Calculated properties

DFT-LDA run on C12H16NiO2S8 (P-1) (remark: doubtful) finished: me* = 2.73 mₑ
DFT (PBEsol) run on trigonal Cd2Mg2SSe3 (P3m1) finished: crystal density = 4.283 g/cm^3, mean NN distance = 2.547 Å, a-axis length = 4.219 Å, c-axis length = 13.64 Å, mean Mg-site bond distance (CN = 4) = 2.554 Å